DFT results

Compound	Space group	Case	experiment	Theory	Remark	E$_{form}$ [eV atom⁻¹]
Ba$_{2}$TiRuO$_{6}$	Fm$\bar{3}$m, cubic	-	-	DFT (r2SCAN)	-	-2.74
CuMnSeTe	Cm, monoclinic	-	-	DFT (PBE)	doubtful: it includes the strain energy of another functional's geometry	-0.22
La$_{2}$TiRuO$_{6}$	P4/mmm, tetragonal	-	-	SevenNet-l3i5 (machine-learned potential)	-	-2.61
InGaO$_{3}$	C2/m, monoclinic	-	-	DFT (PBEsol)	-	-1.73
Co$_{2}$NiCu	Cm, monoclinic	-	-	DFT (r2SCAN)	doubtful: it includes the strain energy of another functional's geometry	0.08
Mg$_{3}$Sb$_{2}$	P$\bar{3}$m1, trigonal	-	formation enthalpy -68 kcal/mol	PBEsol+D3(BJ)	-	-0.37
FeMnGe	P63/mmc	-	-	DFT (PBEsol)	-	-0.07
RhAg$_{3}$Sn$_{4}$	P2/m, monoclinic	-	-	vdW-DF2	-	0.03
MgHfH$_{3}$	Cmcm, orthorhombic	-	-	AM05	doubtful: it includes the strain energy of another functional's geometry	-0.23
Y$_{2}$Sc$_{3}$AlN$_{6}$	C2/m, monoclinic	-	-	DFT (PBE)	-	-1.58
γ-GaSe	-	-	GaSe (phase not stated): formation enthalpy -146.4 kJ/mol (298 K)	r²SCAN+D3(BJ)	-	-0.68
KTl$_{2}$AsO$_{4}$	I$\bar{4}$2m, tetragonal	-	-	SevenNet-l3i5 (machine-learned potential)	-	-1.24
GeSnO2	P4/nmm	-	-	rev-vdW-DF2	-	-1.32
Mn2SeTe	P-6m2	-	-	BLYP	doubtful: it includes the strain energy of another functional's geometry	-0.28
HfSi5C4Ge2	Pmm2	-	-	AM05	doubtful: it includes the strain energy of another functional's geometry	0.15
Sn2S3Se	Cm	Cm order with 42% unlike pairs	-	PET-OMat-S (machine-learned potential)	doubtful: it includes the strain energy of another functional's geometry	-0.35